Computed values

SnGeSi2O8 in P1 was studied in r2SCAN, where its enthalpy of mixing ΔH_mix from the Cc end members GeSiO4 and SnSiO4 equals 4.957 meV per atom.